Computed values

ordered Bi$_2$Se$_{1.5}$S$_{0.5}$Te (No. 6)
functional: LDA
remark: doubtful: it includes the strain energy of another functional's geometry
mixing enthalpy with respect to R$\bar{3}$m Bi$_2$Se$_2$Te and R$\bar{3}$m Bi$_2$S$_2$Te: 0.532 meV/atom